Computed values

At the HSE06 hybrid DFT level, an interstitial F atom adjacent to a Cl dopant on an O site in baddeleyite (zirconia) (charge -1, spin 1/2, on the O site with 3 Zr at a mean 2.09 Å, about C1 symmetry, nucleus: Zr with 7 O at 2.04 to 2.35 Å and 1 Cl at 3.26 Å, 4.01 Å from the atom with the most spin) (remark: not checked against measurements; the sign means little, as η is near 1) shows an e²qQ/h (⁹¹Zr) of 28.4 MHz and a quadrupole asymmetry parameter of 0.97.